DFT results

Cd2Nb2O7 in C2/m was studied in DFT (PBEsol), where its formation energy equals -2.17 eV per atom. Hf2NbGe in P4/mmm was studied in MACE-MPA-0 (machine-learned potential), where its formation energy equals -0.37 eV per atom. hexagonal Y3Rh2NiIn3 in P-62m, no. 189 was studied in DFT-LDA (remark: doubtful: it includes the strain energy of another functional's geometry), where its formation energy equals -0.72 eV per atom. AgP3O8 in C2/m was studied in HSE06 hybrid DFT, where its formation energy equals -1.86 eV per atom. tetragonal Sc2HfGe2 in P4/mbm, no. 127 was studied in AM05 (remark: doubtful: it includes the strain energy of another functional's geometry), where its formation energy equals -0.77 eV per atom. rhombohedral H6SeSBr2 in R3m, no. 160 was studied in RPA@r2SCAN, where its formation energy equals -0.19 eV per atom. MnGaB in Cmmm was studied in HSE06 hybrid DFT (remark: doubtful: it includes the strain energy of another functional's geometry), where its formation energy equals 0.23 eV per atom. Within HSE06 hybrid DFT, Ta4Cr3WN4 in I4mm is found to have a formation energy of -0.60 eV per atom. Within DFT-LDA, rhombohedral RbAlSbH in R3m, no. 160 (remark: doubtful: it includes the strain energy of another functional's geometry) is found to have a formation energy of -0.38 eV per atom. Within DFT (PBEsol), trigonal SnGe2SSe2 in P3m1, no. 156 (remark: doubtful: it relaxed to a cell whose proportions differ from the given one's by over 8%) is found to have a formation energy of -0.31 eV per atom. Within SCAN+rVV10, monoclinic CrPS4 in C2/m, no. 12 is found to have a formation energy of -0.69 eV per atom. Within MACE-MPA-0 (machine-learned potential), monoclinic Cs3RbTeSSe4 in Cm, no. 8 is found to have a formation energy of -0.83 eV per atom. orthorhombic In2Al in Fddd, no. 70 was studied in r2SCAN meta-GGA, where its formation energy equals 0.09 eV per atom. VRuNiGa in I-4m2 was studied in DFT-LDA (remark: doubtful: it includes the strain energy of another functional's geometry), where its formation energy equals -0.34 eV per atom. Within r2SCAN+rVV10+SOC, a freestanding sheet of monoclinic NbWS3Se in P2_1/m, no. 11 (1L) (remark: doubtful: it includes the strain energy of another functional's geometry) is found to have a formation energy of -0.97 eV per atom. monoclinic TaMo3Se6Te2 in Cm, no. 8 was studied in rVV10, where its formation energy equals -0.50 eV per atom.